- gaseous Ir(dmae)2⁺, singlet, cation of: bis(2-dimethylaminoethoxo)iridium: ωB97X-D3(BJ) zero-point vibrational energy (ZPVE) 8.080 eV
- bare NiAl(110), intact adsorbed HNEtMe, coverage 1.08 per nm²: r²SCAN on r²SCAN+rVV10 geometries work function (WF) of the surface with the adsorbed species 3.54 eV
- aqueous cleavage of the Si-O bond of Si(CH2SiH3)(OH)2-OSiH3 (a cluster model of a low-k film or a silane's monolayer) by water, associative mechanism, in pure water, 3 extra water molecules treated explicitly: r²SCAN-D4/SMD//B3LYP-D4 (remark: this method missed its lab check; in ωB97M-V/SMD it lies below a neighboring minimum, so is no barrier from that side) Gibbs free energy of the first transition state (Si-O bond formation and 2 H transfers) relative to the separated reactants at 25 °C 81.7 kJ/mol, Gibbs energy of the Si–O cleavage/H-transfer transition state TS2 at 25 °C relative to the reactants at infinite separation 86.6 kJ/mol
- amorphous InGaZnO4 generated with a cooling rate of 270 K/ps, O atom (neighbours In at 2.09 Å (which has 3 O), In at 2.20 Å (5 O), In at 2.30 Å (6 O); 3.23 Å from the defect) at an O vacancy (charge 0; the missing O was bonded to 3 In and 1 Ga; nearest metals In at 1.5 Å, In at 2.1 Å, In at 2.4 Å, Ga at 2.8 Å and In at 3.7 Å): HSE06 ΔSCF on r²SCAN geometries (remark: not checked against measurements; a learned potential made the glass) ΔBE(O 1s) relative to the O mean in the defect-free film -0.90 eV
- sapphire (aluminium oxide), O–O complex (O_i–O_i), charge -1, spin 1/2, about C1 symmetry, nucleus: Al with 7 O at 1.89 to 2.17 Å, 1.91 Å from the atom with the most spin: PBEsol on HSE06 geometries (remark: this charge is never the stable one) aluminum-27 nuclear quadrupole coupling eQV_zz/h 3.51 MHz, Voronoi atomic spin population ρ -0.003 electrons
- Σ5 (210)[001] symmetric tilt grain boundary in C11b WSi2: RPBE (remark: not checked against measurements) separation energy 3.02 J m⁻²
- free-standing (001) slab of polar orthorhombic (Pca21) ZrO2 with 6 cation layers, polar axis: c, positive face: 1 × (O → N) per cell, negative face: 1 × (O → F) per cell, cell area: 27 Å²: r²SCAN+rVV10 (remark: not checked against measurements) average Bader charge on the cations of cation plane 1, counting from the surface with positive polarization charge 2.52 e, average Bader charge on the cations of cation plane 2, counting from the surface with positive polarization charge 2.60 e, average Bader charge on the cations of cation plane 3, counting from the surface with positive polarization charge 2.67 e, average Bader charge on the cations of cation plane 4, counting from the surface with positive polarization charge 2.68 e, average Bader charge on the cations of cation plane 5, counting from the surface with positive polarization charge 2.68 e, average Bader charge on the cations of cation plane 6, counting from the surface with positive polarization charge 2.65 e
- interstitial H near the interface of HfO2 on In-terminated InP(001), 0.1 Å into the amorphous HfO2 from interface 2, the lower cation-terminated (001) face of InP against HfO2, bonded to 1 O at charge +1, bonded to 1 O at charge -1, Fermi level at the VBM of InP, against H2 molecules: HISS (remark: one site in one model; the H stays a proton, with its electrons on the stack's own atoms; not checked against measurements) formation energy of the 0 charge state 0.39 eV
- reaction TiCl4* + AlCl3* → AlCl4* + TiCl3* on the Al-terminated Al3Ti(110) surface: r²SCAN+rVV10//rev-vdW-DF2 (remark: the same calculation in rev-vdW-DF2 missed its lab check; the program warned about an electronic state; close to its periodic image, so may depend on the cell's size; only an estimate, as no saddle converged) activation barrier from reactants adsorbed at infinite separation 1.22 eV
- gaseous IrCp(OH2), name: aqua(cyclopentadienyl)iridium: B2GP-PLYP-D3(BJ)//ωB97X-D3(BJ) (remark: not checked against measurements; a ground state's spin is unsure) ionization energy without geometry relaxation 5.84 eV, adiabatic ionisation energy 5.58 eV, vertical EA 0.24 eV, adiabatic electron affinity (anion is a weakly bound complex of fragments) 0.69 eV
- Ge–O bond-breaking reaction in the etching of SiGe oxide by aqueous HF with H3O⁺, modeled by the Ge(OH)2F-OSiH3 cluster, associative reaction path, 1 M etchant as a preformed complex, 3 added explicit waters: LC-ωPBE-D3(BJ)/SMD//B3LYP-D4 (remark: this method missed its lab check; in ωB97M-V/SMD it lies below a neighboring minimum, so is no barrier from that side) ΔG_TS1 referenced to the separate reactants (Ge–F bond making and H transfer, T = 25 °C) 33.5 kJ/mol, ΔG of TS2 vs. separated reactants (H transfer, 25 °C) 19.9 kJ/mol, ΔG(TS5) vs. separated reactants (H transfer, 25 °C) 21.6 kJ/mol
- parallel MoS2 bilayer whose stacking order changes from AbA BcB to AbA CaC as one layer slides over the other, compressed along the stacking direction at 2 GPa, stacking written bottom first, anions in caps: rev-vdW-DF2 (remark: not checked against measurements; sensitive to the choice of valence shells) shear domain wall energy (Frenkel-Kontorova model) 1.263 eV/nm, tensile domain-wall energy per unit length in the FK model 2.041 eV/nm, tensile domain-wall width w from the Frenkel-Kontorova (FK) model 4.69 nm
- β-Si3N4(0001) with 6.0 NH2 and 6.0 NH per nm², band of the antisymmetric Mo-F stretch of F bonded to Mo (mixed with the motion of the slab's own bonds; wag of NH2 bonded to Si; one mode per cell) at the reacting site after the step N-H* + MoF6 → N-MoF5* + HF, 1.5 nm² cell: r²SCAN+rVV10 (remark: the product may have lower forms; less sure, as it couples to atoms that were held) contrib. of named motion to band 43 %
- Ni(iPr-amd)2 adsorbed on Ni/Si-terminated NiSi(111), iPr-amd: N,N'-diisopropylacetamidinate: rev-vdW-DF2 (remark: this method missed its lab check) E_ads (negative if bound) -3.56 eV, E_f (vs. Ni(s), CH4(g), NH3(g), H2(g)) 11.43 eV
- amorphous Ga-Zn oxide (Ga:Zn = 5:1), Ga atom (bonded to 4 O; 3.94 Å from the defect) at an O vacancy holding one H (charge -1; as H on metal; the missing O was bonded to 3 Ga; nearest metals Ga at 1.5 Å, Ga at 1.7 Å, Ga at 1.9 Å, Ga at 3.3 Å and Ga at 3.5 Å): HSE06 on r²SCAN geometries (remark: such values missed their lab check; a learned potential made the glass; metals trap two of the electrons, and in HSE06 such forms are almost never as stable as charge +1) ⁷¹Ga quadrupolar coupling constant C_Q -18.3 MHz
- hexagonal gallium(III) nitride (GaN) (space group P6_3mc), Holt IDB on the (10-10) plane, with an in-plane translation away from the ideal structure: r²SCAN expansion normal to the fault plane 0.127 Å